First-principles data

PBEsol on HSE06 geometries run on low quartz (silicon dioxide), Ga on the Si site next to interstitial Cu (Ga_{Si}–Cu_{i}), charge -1, spin 1/2, about C1 symmetry, nucleus: O with 2 Si at 1.61 to 1.69 Å, 2.77 Å from the atom with the most spin (remark: this charge is never the stable one) finished: isotropic ¹⁷O hyperfine coupling a = -75.1 MHz, axial ¹⁷O hyperfine coupling b (A∥ = a + 2b) = -16.0 MHz, quadrupole coupling eQVzz/h of ¹⁷O = -4.49 MHz, net spin on the atom (in its Voronoi cell) = 0.108 electrons